Relaxed structures from a DFT study of interstitial O next to interstitial O in ZrO2 (P21/c)

They can include metastable forms, forms that only their symmetry keeps from distorting, and reference structures, such as a clean host or a free molecule. Many lattices were held, and may come from another functional. Learned potentials proposed many of the starting structures, and made any amorphous part.

A supercell with the defect (50 O and 24 Zr atoms, charge -2), relaxed in r2SCAN:
74
Lattice="-6.0151 5.2249 5.2704 -6.0151 -5.2249 5.2704 3.43 0 10.5114" pbc="T T T"
O -3.414 1.016 3.195
Zr -1.824 -0.176 3.739
Zr -4.665 2.333 4.135
Zr -4.673 -2.816 4.177
O -2.991 -1.68 4.493
O -1.023 1.263 5.094
O -0.663 -1.283 5.416
O -5.792 -1.211 5.407
O -5.756 3.94 5.416
O -3.697 1.312 5.644
O -3.963 -3.42 6.119
Zr -2.242 2.717 6.325
Zr -2.206 -2.369 6.422
Zr 0.123 0.179 6.768
Zr -5.107 0.307 6.885
O -3.427 -0.856 7.16
O -4.642 2.331 7.61
O -1.261 1.303 7.729
O -6.669 -3.877 7.752
O -6.862 1.312 7.808
O -6.249 -1.384 7.989
O -1.071 -1.345 8.024
O -3.301 1.959 7.971
O -6.347 3.946 8.065
O -4.353 -4.375 8.695
O 0.924 0.889 8.701
O -9.524 0.869 8.756
Zr -7.76 -0.229 9.039
Zr -2.767 -0.15 9.011
Zr 2.572 -0.239 9.021
O -4.753 0.435 9.137
Zr -5.515 -2.831 9.397
Zr -5.569 2.391 9.484
O -3.712 -1.875 9.679
O -9.006 -1.726 9.749
O -3.917 3.639 9.855
O -1.982 1.305 10.372
O -7.186 1.27 10.475
O -6.631 -1.308 10.646
O -1.498 -1.256 10.628
O 0.4 1.704 11.226
O -4.737 -3.513 11.324
O -4.812 1.788 11.415
Zr -3.039 -2.406 11.623
Zr -3.049 2.852 11.628
Zr -5.983 0.201 12.033
Zr -0.827 0.24 11.977
Zr -11.094 0.204 12.073
O -4.227 -0.869 12.312
O 0.832 -0.914 12.328
O -9.293 -0.764 12.274
O -4.213 4.309 12.43
O -2.371 -3.884 13.029
O -2.407 1.328 13.029
O -7.54 1.353 13.065
O -7.032 -1.336 13.283
O -1.911 -1.331 13.283
O -1.887 3.873 13.255
O -5.217 0.873 13.977
Zr -8.628 -0.249 14.248
Zr -3.482 -0.201 14.265
Zr -6.353 -2.849 14.628
Zr -6.421 2.403 14.678
O -4.649 -1.725 14.948
O -4.677 3.494 14.999
O -2.793 -3.952 15.666
O -7.962 1.239 15.671
O -2.825 1.314 15.694
O -7.485 -1.286 15.893
O -5.666 1.733 16.604
Zr -3.903 -2.387 16.879
Zr -3.94 2.841 16.923
Zr -6.825 0.208 17.319
O -5.138 -0.92 17.622

A supercell with the defect (50 O and 24 Zr atoms, charge -2), relaxed in HSE06:
74
Lattice="-6.0151 5.2249 5.2704 -6.0151 -5.2249 5.2704 3.43 0 10.5114" pbc="T T T"
O -3.41 1.013 3.197
Zr -1.822 -0.185 3.735
Zr -4.657 2.333 4.134
Zr -4.666 -2.819 4.177
O -2.994 -1.671 4.507
O -1.022 1.262 5.088
O -0.665 -1.284 5.421
O -5.806 -1.212 5.415
O -5.773 3.948 5.42
O -3.705 1.331 5.647
O -3.95 -3.433 6.1
Zr -2.245 2.723 6.326
Zr -2.204 -2.367 6.417
Zr 0.124 0.186 6.772
Zr -5.1 0.311 6.887
O -3.429 -0.86 7.166
O -4.624 2.319 7.623
O -6.659 -3.881 7.743
O -1.246 1.32 7.721
O -6.85 1.306 7.799
O -6.264 -1.389 7.998
O -1.086 -1.344 8.032
O -3.304 1.961 7.963
O -6.351 3.938 8.067
O -4.347 -4.359 8.679
O -9.516 0.882 8.738
O 0.938 0.911 8.682
Zr -7.762 -0.229 9.034
Zr -2.771 -0.156 9.012
Zr 2.564 -0.24 9.018
O -4.744 0.435 9.111
Zr -5.518 -2.835 9.401
Zr -5.563 2.384 9.481
O -3.727 -1.859 9.7
O -9.012 -1.714 9.763
O -3.915 3.64 9.86
O -1.968 1.3 10.366
O -7.172 1.271 10.467
O -1.51 -1.261 10.642
O -6.64 -1.304 10.652
O 0.409 1.687 11.214
O -4.729 -3.534 11.304
O -4.798 1.767 11.391
Zr -3.045 -2.406 11.623
Zr -3.054 2.853 11.626
Zr -5.981 0.204 12.04
Zr -0.819 0.238 11.982
Zr -11.091 0.211 12.071
O -4.239 -0.888 12.335
O 0.822 -0.934 12.349
O -9.303 -0.769 12.291
O -4.232 4.288 12.444
O -2.359 -3.886 13.019
O -2.391 1.327 13.022
O -7.527 1.355 13.057
O -7.041 -1.326 13.296
O -1.926 -1.334 13.294
O -1.903 3.876 13.261
O -5.205 0.893 13.957
Zr -8.635 -0.248 14.246
Zr -3.485 -0.204 14.266
Zr -6.353 -2.848 14.63
Zr -6.417 2.401 14.679
O -4.665 -1.704 14.972
O -4.691 3.514 15.019
O -2.782 -3.947 15.655
O -7.951 1.242 15.662
O -2.816 1.319 15.683
O -7.499 -1.286 15.903
O -5.654 1.715 16.584
Zr -3.908 -2.383 16.88
Zr -3.942 2.839 16.918
Zr -6.822 0.209 17.32
O -5.149 -0.935 17.639

A supercell with the defect (50 O and 24 Zr atoms, charge -2), relaxed in PBEsol:
74
Lattice="-6.0151 5.2249 5.2704 -6.0151 -5.2249 5.2704 3.43 0 10.5114" pbc="T T T"
O -3.414 1.006 3.202
Zr -1.818 -0.188 3.735
Zr -4.668 2.327 4.133
Zr -4.672 -2.824 4.177
O -2.99 -1.681 4.497
O -1.025 1.259 5.096
O -0.662 -1.283 5.414
O -5.795 -1.208 5.407
O -5.76 3.944 5.413
O -3.704 1.329 5.649
O -3.958 -3.423 6.113
Zr -2.242 2.724 6.322
Zr -2.203 -2.362 6.421
Zr 0.121 0.186 6.769
Zr -5.106 0.317 6.889
O -3.43 -0.857 7.157
O -4.637 2.329 7.623
O -1.265 1.306 7.733
O -6.666 -3.876 7.753
O -6.859 1.315 7.808
O -6.248 -1.385 7.99
O -1.077 -1.346 8.025
O -3.298 1.95 7.966
O -6.342 3.942 8.059
O -4.349 -4.372 8.691
O -9.519 0.872 8.749
O 0.928 0.895 8.694
Zr -7.753 -0.236 9.037
Zr -2.766 -0.152 9.008
Zr 2.572 -0.246 9.018
O -4.751 0.434 9.126
Zr -5.519 -2.839 9.399
Zr -5.572 2.382 9.488
O -3.721 -1.868 9.688
O -9.009 -1.722 9.749
O -3.914 3.633 9.853
O -1.976 1.304 10.373
O -7.185 1.268 10.476
O -6.632 -1.307 10.645
O -1.502 -1.255 10.629
O 0.405 1.702 11.228
O -4.735 -3.518 11.318
O -4.802 1.777 11.406
Zr -3.038 -2.398 11.623
Zr -3.043 2.858 11.626
Zr -5.987 0.207 12.036
Zr -0.828 0.245 11.979
Zr -11.096 0.212 12.072
O -4.235 -0.876 12.324
O 0.829 -0.919 12.334
O -9.301 -0.769 12.281
O -4.222 4.302 12.432
O -2.369 -3.883 13.028
O -2.403 1.329 13.027
O -7.539 1.353 13.064
O -7.034 -1.335 13.285
O -1.914 -1.333 13.284
O -1.891 3.874 13.252
O -5.214 0.879 13.97
Zr -8.627 -0.254 14.248
Zr -3.481 -0.207 14.264
Zr -6.355 -2.854 14.632
Zr -6.426 2.396 14.679
O -4.656 -1.719 14.957
O -4.684 3.5 15.003
O -2.791 -3.952 15.665
O -7.961 1.24 15.67
O -2.824 1.316 15.69
O -7.486 -1.283 15.895
O -5.661 1.731 16.597
Zr -3.898 -2.378 16.88
Zr -3.936 2.846 16.919
Zr -6.825 0.215 17.321
O -5.139 -0.921 17.627

A supercell with the defect (50 O and 24 Zr atoms, charge -2), relaxed in RPBE:
74
Lattice="-6.0151 5.2249 5.2704 -6.0151 -5.2249 5.2704 3.43 0 10.5114" pbc="T T T"
O -3.42 1.014 3.196
Zr -1.828 -0.174 3.738
Zr -4.676 2.326 4.139
Zr -4.678 -2.819 4.177
O -2.985 -1.693 4.475
O -1.024 1.261 5.095
O -0.661 -1.279 5.414
O -5.782 -1.21 5.403
O -5.742 3.936 5.414
O -3.692 1.296 5.641
O -3.976 -3.402 6.138
Zr -2.238 2.716 6.316
Zr -2.205 -2.368 6.426
Zr 0.125 0.179 6.766
Zr -5.112 0.308 6.89
O -3.425 -0.851 7.154
O -4.647 2.343 7.607
O -1.269 1.294 7.734
O -6.677 -3.871 7.755
O -6.872 1.32 7.818
O -6.237 -1.38 7.984
O -1.056 -1.349 8.019
O -3.296 1.971 7.977
O -6.345 3.951 8.066
O -4.36 -4.392 8.71
O 0.909 0.861 8.728
O -9.537 0.852 8.776
Zr -7.761 -0.232 9.041
Zr -2.764 -0.152 9.012
Zr 2.577 -0.245 9.024
O -4.751 0.434 9.164
Zr -5.513 -2.832 9.393
Zr -5.577 2.393 9.49
O -3.697 -1.895 9.659
O -9.001 -1.739 9.731
O -3.922 3.643 9.857
O -1.996 1.306 10.379
O -7.201 1.267 10.479
O -6.623 -1.309 10.64
O -1.487 -1.253 10.617
O 0.389 1.724 11.24
O -4.748 -3.491 11.346
O -4.828 1.811 11.446
Zr -3.034 -2.403 11.623
Zr -3.046 2.856 11.629
Zr -5.984 0.201 12.032
Zr -0.835 0.246 11.974
Zr -11.093 0.206 12.073
O -9.279 -0.748 12.249
O 0.842 -0.892 12.3
O -4.212 -0.848 12.288
O -4.195 4.334 12.414
O -2.384 -3.88 13.036
O -2.423 1.331 13.037
O -7.549 1.353 13.07
O -1.873 3.868 13.25
O -7.021 -1.343 13.274
O -1.896 -1.33 13.277
O -5.233 0.845 14.003
Zr -8.624 -0.257 14.246
Zr -3.48 -0.205 14.265
Zr -6.355 -2.854 14.627
Zr -6.423 2.399 14.677
O -4.631 -1.753 14.918
O -4.659 3.465 14.975
O -2.803 -3.959 15.672
O -7.974 1.232 15.675
O -2.836 1.307 15.704
O -7.472 -1.287 15.884
O -5.682 1.756 16.628
Zr -3.9 -2.385 16.877
Zr -3.941 2.845 16.926
Zr -6.83 0.21 17.318
O -5.126 -0.9 17.597
